Calculated properties

* Zn5SSe2Te2 in Imm2, -0.8% uniaxial strain along [100]: PBEsol average electron effective mass 0.10 m0
* Hf3N8Sn3 in No. 146: PET-OMat-S (machine-learned potential) G_Hill 36.57 GPa, polycrystalline Young's modulus (Hill) 100.0 GPa, C11 189.7 GPa, C12 97.82 GPa, C13 90.60 GPa, C33 197.2 GPa